Calculated properties

UB2C [R-3m] by DFT-r2SCAN => E_form -0.5 eV/atom
Sr2IrP (strontium iridium phosphide) [Amm2, no. 38] by r2SCAN+rVV10 => E_form -0.8 eV/atom
MnPd2Cu intermetallic [I4/mmm, no. 139] by DFT-r2SCAN => E_form -0.4 eV/atom
V2Co3Pt intermetallic [Cmmm, no. 65] by DFT-r2SCAN => E_form -0.2 eV/atom
Ta3WB4 (tantalum tungsten boride) [Amm2, no. 38] by DFT-r2SCAN => E_form -0.8 eV/atom
C17H16HgO2S2 [P2_1, no. 4] by r2SCAN+rVV10 => E_form -0.1 eV/atom
Mn3TiS6 (manganese titanium sulfide) [R3, no. 146] by DFT-r2SCAN => E_form -1.1 eV/atom
CuCrHfS4 (copper chromium hafnium sulfide) [P2_1/m, no. 11] by DFT-r2SCAN => E_form -1.2 eV/atom